DFT results

crystal & symmetry & case & method & remark & result \\
\hline
N-wollastonite (YSiO2N) & C2/c & (11-1) surface & r2SCAN & - & surface energy per unit area 1.40 J/m^2 \\
Pt3ZnGa2 & P4/mmm & - & r2SCAN & - & compression modulus 195 GPa \\
monoclinic Mg$_{2}$CdZn$_{2}$S$_{5}$ & C2 & - & HSE06 & - & p-type Fermi surface complexity factor calculated with the HSE06 hybrid functional 2.0; minimum effective mass of holes over all directions at the HSE06 level 1.21 mₑ; largest eigenvalue of the HSE06 hole effective mass tensor 1.27 mₑ; minimum same-k energy spacing between the topmost valence band and the next near the valence band maximum in HSE06 0.01 eV; assured hole complexity factor calculated with the HSE06 hybrid functional 2.0; assured hole DOS mass m$_{dh}$ calculated with the HSE06 hybrid functional 1.98 mₑ \\
orthorhombic Sc$_{3}$Co & Pnma & - & r2SCAN & - & ΔH$_{f}$ -0.13 eV per atom \\
rhombohedral Si$_{2}$O$_{3}$Cl$_{2}$ & R$\bar{3}$ & - & r2SCAN+rVV10 & - & shear modulus 9 GPa; modulus of elasticity 23 GPa \\
cubic Pb$_{2}$RhTaO$_{6}$(331) slab & Fm$\bar{3}$m & - & r2SCAN & - & surface energy per unit area 1.18 J/m^2 \\
hexagonal Ni$_{2}$IrPt$_{2}$ & P6$_{3}$/mmc & - & r2SCAN & - & crystallographic density D$_{x}$ 17.16 g/cm3; E$_{hull}$ (compound itself excluded from the hull) 53 meV atom⁻¹; cohesive energy E$_{c}$ 5.61 eV per atom; N(E$_{F}$) 0.66 per eV per atom \\
rhombohedral Sc$_{6}$WO$_{12}$ & R$\bar{3}$ & - & r2SCAN & - & compression modulus 181 GPa \\
rhombohedral KFe$_{3}$(SO$_{4}$)$_{2}$(OH)$_{6}$ & R$\bar{3}$m & - & r2SCAN+U & - & shear modulus 40 GPa; modulus of elasticity 95 GPa \\
cubic Ba$_{2}$RhNbO$_{6}$ & Fm$\bar{3}$m & - & HSE06 & - & calculated band gap E$_{g}$ 2.87 eV \\
cubic Fe$_{2}$TaGe & Fm$\bar{3}$m & - & r2SCAN & - & volume 13.0 Å³/atom \\
orthorhombic W$_{16}$Mo$_{15}$Ru & Immm & isolated Ru impurity & LDA & - & solution energy E$_{sol}$ of the solute 0.72 eV; E$_{sol}$(dopant) at the solubility limit 0.81 eV; volume change per dopant atom -1.6 Å3; E$_{b}$ (solute–vacancy) 0.38 eV \\
hexagonal NaY$_{3}$C$_{2}$ & P6$_{3}$/mmc & - & r2SCAN & - & volume 24.1 Å³/atom \\
Ca2Bi2O7 & Pnma & - & r2SCAN & - & volume 14.1 Å³/atom \\
KSc21Zr4As20Te10 & C2/m & - & r2SCAN & - & crystallographic density D$_{x}$ 4.80 g/cm3; E$_{hull}$ (compound itself excluded from the hull) 25 meV atom⁻¹; cohesive energy E$_{c}$ 4.82 eV per atom; N(E$_{F}$) 0.16 per eV per atom \\
monoclinic Tm$_{4}$GaTe$_{3}$ & P2/c & - & PBEsol & - & volume 26.4 Å³/atom \\
monoclinic Sr$_{5}$Cu$_{12}$SnSi$_{6}$Se$_{24}$(11$\bar{1}$) slab & C2 & - & r2SCAN & - & surface energy per unit area 0.33 J/m^2 \\
tetragonal BaSrZnTeO$_{6}$ & P4$_{2}$/nnm & - & r2SCAN+rVV10 & - & volume 12.9 Å³/atom \\
monoclinic CuPd(HCO$_{3}$)(NO$_{3}$)$_{3}$ & P2$_{1}$ & - & r2SCAN+U+rVV10 & the magnetic order is undecided & maximum atomic magnetic moment μ$_{max}$ 0.70 Bohr magnetons; magnetisation μ$_{0M}$ 0.05 T; energy by which FM order is favored over the best competing order 0.0 meV per magnetic atom \\
tetragonal PbLu$_{2}$UO$_{8}$ & I$\bar{4}$m2 & - & HSE06 & - & ΔH$_{f}$ -2.75 eV per atom \\
inverse spinel Mg$_{2}$SnO$_{4}$ & Imma & - & HSE06 & - & calculated E$_{g}$^dir 4.48 eV; calculated band gap including spin-orbit coupling 4.48 eV \\
AgPtO(AsO4) & C2/c & - & r2SCANh & - & calculated band gap E$_{g}$ 0.97 eV \\
Sr3GeO & P63/mmc & (10-10) surface & r2SCAN & - & surface energy per unit area 0.77 J/m^2 \\
Np2Te3 & Pnma & - & r2SCAN+rVV10 & - & crystallographic density D$_{x}$ 8.95 g/cm3; E$_{hull}$ (compound itself excluded from the hull) -81 meV atom⁻¹; cohesive energy E$_{c}$ 4.86 eV per atom; N(E$_{F}$) 0.00 per eV per atom \\
tetragonal Zn$_{5}$Al$_{18}$O$_{32}$ & P$\bar{4}$2m & - & HSE06 & - & calculated band gap E$_{g}$ 5.97 eV \\
trigonal K$_{2}$NiTeO$_{6}$ & P$\bar{3}$m1 & - & r2SCAN+U & - & ΔH$_{f}$ -1.32 eV per atom \\
hexagonal Th$_{2}$CoSi$_{3}$ & P6/mmm & - & r2SCAN & - & compression modulus 128 GPa \\
monoclinic RbSc$_{3}$Ta$_{2}$W$_{2}$O$_{16}$(100) slab & C2/c & - & r2SCAN & - & electron affinity E$_{ea}$ calculated with a semilocal XC functional -0.56 eV; semilocal IP 3.30 eV \\
monoclinic ReBr$_{3}$(10$\bar{1}$) slab & P2$_{1}$/m & slab: large & the study of adsorption in HSE06+D4 (starting from r2SCAN+rVV10's structures) & - & ΔE$_{ads}$(CO) at the HSE06-D4 level -0.38 eV \\
Mg4CdO5 & I4/m & - & r2SCAN & - & ΔH$_{f}$ -2.56 eV per atom \\
triclinic Na$_{2}$Ir(OH)$_{6}$ & P$\bar{1}$ & - & r2SCAN+rVV10 & - & interlayer sliding barrier 16.46 meV/Å²; sliding barrier ΔE$_{slide}$ (larger value if there are two inequivalent gaps) 16.46 meV/Å² \\
Ga37As34 & P3m1 & - & r2SCAN+rVV10 & - & calculated band gap E$_{g}$ 0.00 eV \\